Calculated properties

Within DFT-PBEsol, the band of the symmetric Si-C stretch of CH3 bonded to Si (one mode per cell) at the reacting site before the step SiMe3* → SiMe2* + Me* (earlier: SiMe3(NMe2) dissociates at its bond to NMe2) on bare aluminum (111) substrate (A_cell = 1.1 nm²) (remark: such values missed their lab check in r2SCAN+rVV10) is found to have a harm. freq. of 603 1/cm.
Within rev-vdW-DF2, the band of the torsion of OH bonded to B (mixed with the bend of OH bonded to Hf and Si; one mode per cell) at the reacting site after the step B-O-H* + Hf(NMe2)4 → B-O-Hf(NMe2)3* + HNMe2 (earlier: BCl3 binds at O-H and loses Cl as HCl, then H2O replaces the grafted group's Cl with OH, releasing HCl (twice)) on hydroxylated (101) face of α-cristobalite SiO2 with 4.9 OH nm⁻² present as single silanols (A_cell = 1.6 nm²) (remark: such values missed their lab check in r2SCAN+rVV10; the product may have lower forms; less sure, as it couples to atoms that were held) is found to have a harm. freq. of 491 1/cm.
Within r2SCAN+rVV10, the band of the rock of CH3 bonded to N (mixed with the antisymmetric N-C stretch of CH3 bonded to N; the 2nd highest in wavenumber of 3 such; 2 modes per cell) at the reacting site after the step SiMe3(NMe2) → SiMe3* + NMe2* on Ru(0001), with a quarter layer of O in hcp hollows (2×2) (1.0 nm² cell) (remark: such values missed their lab check in r2SCAN+rVV10; the product may have lower forms) is found to have a harmonic band position averaged over modes with intensities as weights of 1131 1/cm.
Within r2SCAN+rVV10, the band of the bend of OH bonded to Ga and In (one mode per cell) at the reacting site before the step O-HfCl3* + H2O → O-HfCl2(OH)* + HCl (earlier: HfCl4 binds at O-H and loses Cl as HCl) on amorphous InGaZnO4 surface model (OH coverage = 6.9 nm⁻²) (A_cell = 1.2 nm²) (remark: such values missed their lab check in r2SCAN+rVV10; one small patch, and a learned potential made the glass; other bonds also changed, which the equation doesn't show) is found to have a harm. freq. of 941 1/cm and a ν̃_harm with H replaced by ²H of 721 1/cm.
Within PBEsol at r2SCAN's lattice, F in an interstitial position next to a B-on-Ga substitution (F(i)–B(Ga)) in gallium mononitride (charge 0, C1 but nearly Cs symmetry, local vibrational mode: the 2nd highest of 7) is found to have a harm. freq. of 794 1/cm.
Within HSE06 at r2SCAN's lattice, a N-on-O substitution next to a Mg-on-In substitution (N(O)–Mg(In)) in bixbyite diindium trioxide (charge +1, C1 symmetry, local vibrational mode: the highest of 2, mainly a stretch of O-N) (remark: its lab check passed, but had no case like this) is found to have a harm. freq. of 1109 1/cm.
A gain peak (mostly the antisymmetric N-C stretch of CH3 bonded to N) in the infrared difference spectrum (after less before, reacting groups only, field normal to the surface, 20 cm-1 line width) of the step N-H* + Hf(NMe2)4 → N-Hf(NMe2)3* + HNMe2 on amorphous Si3N4 at surface coverages of 4.3 nm⁻² for NH2 and 4.3 nm⁻² for NH (A_cell = 1.2 nm²) was studied in r2SCAN+rVV10 (remark: such values missed their lab check in r2SCAN+rVV10; one small patch, and a learned potential made the glass; the product may have lower forms), where its harm. freq. equals 1166 1/cm.
The band of the skeletal bend at N bonded to two Ag and two C (mixed with the rock of CH3 bonded to N; one mode per cell) at the reacting site after the step SiMe3(NMe2) → SiMe3* + NMe2* on bare Ag(111) (1.2 nm² cell) was studied in DFT-PBEsol (remark: such values missed their lab check in r2SCAN+rVV10; the product may have lower forms), where its harm. freq. equals 457 1/cm.
Within r2SCAN+rVV10, the band of the C-C stretch of CH3 bonded to C (mixed with the N-C stretch of CH2 bonded to C and N; the lower in wavenumber of 2 such; 2 modes per cell) at the reacting site after the step N-H* + Hf(NEtMe)4 → N-Hf(NEtMe)3* + HNEtMe on Si(100)-(2×1), with one NH2 and one H on each dimer, and every NH2 on the same side of the row (1.2 nm² cell) (remark: the product may have lower forms) is found to have a harmonic band position averaged over modes with intensities as weights of 883 1/cm and a ν̃_harm with H replaced by ²H of 732 1/cm.
H in an interstitial position next to a Te vacancy (H(i)–V(Te)) in cadmium(II) telluride (charge +1, C2v symmetry, local vibrational mode: the 3rd highest of 3, a bend or wag of H across its bonds to Cd and Cd) was studied in DFT-r2SCAN, where its harm. freq. equals 508 1/cm, its harmonic vibrational frequency (64-site supercell, single k-point) equals 514 1/cm and its harmonic LVM frequency ω after D-for-H substitution at the defect equals 360 1/cm.
The band of the Hf-P stretch of P bonded to Hf and three In (mixed with the symmetric Hf-Cl stretch of Cl bonded to Hf and In; motion of the slab's own bonds; one mode per cell) at the reacting site after the step HfCl4 → HfCl3* + Cl* on bare InP(110) surface with no adsorbates (A_cell = 1.5 nm²) was studied in r2SCAN+rVV10 (remark: noisy force constants; the product may have lower forms), where its harm. freq. equals 364 1/cm.
The band of the O-H stretch of hydrogen-bonded OH bonded to two Al (one mode per cell) at the reacting site after the step O-H* + HfCl4 → O-HfCl3* + HCl on hydroxylated α-Al2O3(0001) (15.3 bridging OH/nm²) (A_cell = 1.4 nm²) was studied in rev-vdW-DF2 (remark: such values missed their lab check in r2SCAN+rVV10; the product may have lower forms), where its harm. freq. equals 3559 1/cm.
Within rev-vdW-DF2, the band of the skeletal bend at Si bonded to C, two Cl and two O (one mode per cell) at the reacting site after the step O-H* + Si(nPr)Cl3 → O-Si(nPr)Cl2* + HCl on hydroxylated monoclinic HfO2(-111), with 2.3 terminal OH and 2.3 bridging OH per nm² (1.3 nm² cell) (remark: such values missed their lab check in r2SCAN+rVV10; the product may have lower forms) is found to have a harm. freq. of 402 1/cm.
An As vacancy next to a Be-on-Ga substitution (V(As)–Be(Ga)) in CuAu-type In0.5Ga0.5As (In and Ga in alternate (001) planes (the real alloy is mostly random), charge 0, Cs symmetry, local vibrational mode: the 3rd highest of 3) was studied in RPBE at r2SCAN's lattice, where its harmonic vibrational frequency (64-site supercell, single k-point) equals 290 1/cm.
Mg on Ti's site next to interstitial H in anatase TiO2 (I41/amd) (charge -1, C1 but nearly Cs symmetry, local vibrational mode: the 2nd highest of 2, a bend or wag of H across its bond to O) was studied in RPBE at r2SCAN's lattice, where its harm. freq. equals 934 1/cm.
Within rev-vdW-DF2, the band of the antisymmetric N-H stretch of NH2 bonded to Mo and N (one mode per cell) at the reacting site after the step N2H4 → NHNH2* + H* (N2H4 dissociates at a bond to H) on half a monolayer of O in threefold-hollow sites on Mo(110), 2×1 (A_cell = 1.1 nm²) (remark: such values missed their lab check in r2SCAN+rVV10; the product may have lower forms) is found to have a harm. freq. of 3328 1/cm.
A P-on-Si substitution next to a N-on-C substitution (P(Si)–N(C)) in 4H-carborundum (P6_3mc, hexagonal) (4H polytype, charge 0, Cs symmetry, local vibrational mode: the highest of 3, mostly of atoms other than the defect's P and N, in a phonon gap) was studied in DFT-r2SCAN (remark: its lab check passed, but had no case like this), where its harm. freq. equals 696 1/cm.
H in an interstitial position (H(i)) in zinc monoselenide (charge -1, C2v symmetry, local vibrational mode: the highest of 3, an asymmetric Zn-H-Zn stretch) was studied in HSE06 at r2SCAN's lattice (remark: the structure may be metastable in r2SCAN), where its harmonic vibrational frequency (64-site supercell, single k-point) equals 1327 1/cm.
A P vacancy next to a N-on-P substitution (V(P)–N(P)) in gallium monophosphide (charge -1, C1 symmetry, local vibrational mode: the 3rd highest of 3) was studied in RPBE at r2SCAN's lattice, where its harmonic vibrational frequency (64-site supercell, single k-point) equals 428 1/cm.
Within PBEsol at r2SCAN's lattice, Al on Y's site next to F on O's site in cubic Y2O3 (Ia-3) (charge 0, C1 symmetry, local vibrational mode: the 2nd highest of 2, mostly of atoms other than the defect's Al and F) (remark: its lab check passed, but had no case like this; may lie within the host's longitudinal optical band) is found to have a harm. freq. of 608 1/cm.
The band of the Hf-N stretch of N bonded to two C and Hf (mixed with the rock of CH3 bonded to C; 2 modes per cell) at the reacting site after the step Si-H* + Hf(NEtMe)4 → Si-Hf(NEtMe)3* + HNEtMe on Si0.5Ge0.5(100)-(2×1), with one H on each dimer atom (1.2 nm² cell) was studied in rev-vdW-DF2 (remark: one random arrangement of the alloy; the product may have lower forms), where its harmonic band position averaged over modes with intensities as weights equals 570 1/cm.
The band of the antisymmetric Zr-O stretch of OH bonded to two Zr (2 modes per cell) at the reacting site after the step O-H* + MoO2Cl2 → O-MoO2Cl* + HCl on hydroxylated monoclinic ZrO2(001) slab carrying 7.5 bridging OH groups per square nanometer (A_cell = 1.1 nm²) was studied in r2SCAN+rVV10 (remark: such values missed their lab check in r2SCAN+rVV10; the product may have lower forms; less sure, as it couples to atoms that were held), where its harmonic band position averaged over modes with intensities as weights equals 519 1/cm and its ν̃_harm with H replaced by ²H equals 504 1/cm.
The band of the rock of CH3 bonded to Pt (6 modes per cell) at the reacting site after the step Pt(MeCp)Me3 → C9H15Pt* + H* (Pt(MeCp)Me3 dissociates at a C-H bond of the ring's methyl) on bare Ir(111) (1.0 nm² cell) was studied in DFT-PBEsol (remark: such values missed their lab check in r2SCAN+rVV10; the product may have lower forms), where its harmonic band position averaged over modes with intensities as weights equals 836 1/cm.
Al on Zn's site next to Mg on Zn's site in wurtzite ZnO (P63mc) (charge +1, Cs symmetry, local vibrational mode: the 6th highest of 9, in a phonon gap) was studied in DFT-r2SCAN (remark: its lab check passed, but had no case like this), where its harm. freq. equals 314 1/cm and its harmonic vibrational wavenumber after ²⁴Mg → ²⁶Mg substitution of the defect Mg atom equals 310 1/cm.
A Sr-on-La substitution next to a Si-on-La substitution (Sr(La)–Si(La)) in hexagonal lanthanum sesquioxide (charge 0, C1 but nearly Cs symmetry, local vibrational mode: the highest of 4, mainly a stretch of O-Si) was studied in PBEsol at r2SCAN's lattice (remark: its lab check passed, but had no case like this), where its harm. freq. equals 838 1/cm.
An As vacancy next to a N-on-As substitution (V(As)–N(As)) in gallium monoarsenide (charge +1, C1 symmetry, local vibrational mode: the highest of 3, mainly a stretch of Ga-N) was studied in HSE06 at r2SCAN's lattice (remark: the cell may be too small), where its harmonic vibrational frequency (64-site supercell, single k-point) equals 542 1/cm.
H in an interstitial position next to an Y-on-Ge substitution (H(i)–Y(Ge)) in α-quartz germanium(IV) oxide (P3_121, trigonal) (charge 0, C1 symmetry, local vibrational mode: the 3rd highest of 4, mostly of atoms other than the defect's H, in a phonon gap) was studied in PBEsol at r2SCAN's lattice (remark: its lab check passed, but had no case like this), where its harmonic vibrational frequency (72-site supercell, single k-point) equals 674 1/cm.
Within RPBE at r2SCAN's lattice, Al on Hf's site next to C on O's site in HfZrO4 (Pc) (polar orthorhombic phase, Hf and Zr in alternate (001) planes, charge +3, at a 3-fold site of O, C1 symmetry, local vibrational mode: the 3rd highest of 3) (remark: its lab check passed, but had no case like this; may lie within the host's longitudinal optical band) is found to have a harm. freq. of 792 1/cm.